Simulation summary

gaseous Te(NH2)(OtBu), name: amido(tert-butoxo)tellurium by ωB97X-D3(BJ) → tellurium–nitrogen distance 1.979 Å, tellurium–oxygen distance 1.955 Å, bond angle ∠(N–Te–O) 102 degrees